First-principles data

We ran r2SCAN meta-GGA on Pd5In7 [I4mm] (remark: without LO-TO splitting) and found that its highest zone-center phonon is 199 cm-1.

We ran MACE-MPA-0 (machine-learned potential) on Pt2Si3Ge [Pm] and found that its formation energy is -0.4 eV/atom.

We ran DFT-LDA on In2AuAg [Fm-3m] (on the lattice of Mg2AuAg) (remark: doubtful) and found that its mean Fermi velocity is 10.65 10⁵ m/s.

We ran MS2 on Ba2Cu2SSe2 [C2/m] (remark: doubtful: it includes the strain energy of another functional's geometry) and found that its formation energy is -1.2 eV/atom.

When Pb4STe3 [C2/m] is calculated with PET-OMat-S (machine-learned potential), the volume is 33 Å³/atom.

We ran HSE06 hybrid DFT on Mg2HgI6 [C2/m] and found that its calculated band gap is 2.3 eV.

We ran r2SCAN meta-GGA on FePt2Hg [P4/mmm] and found that its density of states within about 0.2 eV of the Fermi level is 0.467 states/eV per atom, its mean Fermi velocity is 5.317 10⁵ m/s, its spin polarisation near the Fermi level is -56.69 % and its largest spin moment on one atom is 3.462 μB.

When SnPbSSe [Cm] is calculated with r²SCAN+rVV10+SOC, the formation energy is -0.5 eV/atom.

When manganese metagermanate [Pmma] is calculated with HLE17 (remark: not the ground state), the magnetic moment is 1.0 μB/atom.

When CaZn2Al [R-3m] is calculated with r2SCAN meta-GGA, the density of states within about 0.2 eV of the Fermi level is 0.401 states/eV per atom, the mean Fermi velocity is 7.523 10⁵ m/s, the Drude plasma energy (mean over directions) is 5.857 eV, the Drude plasma energy (in the basal plane) is 6.352 eV, the Drude plasma energy (along c) is 4.715 eV and the resistivity times mean free path, ρλ (mean over directions) is 12.32 10⁻¹⁶ Ω m².

We ran vdW-DF-cx on hexagonal Sb2Te [P-3m1] (+1.5% biaxial strain in the (10-10) plane) and found that its density of states within about 0.2 eV of the Fermi level is 0.082 states/eV per atom, its energy relative to the unstrained cell is 2.684 meV/atom and its mean in-plane stress, positive in tension is 0.850 GPa.

We ran DFT (PBEsol) on HfRuCu4 [F-43m] and found that its volume is 13 Å³/atom.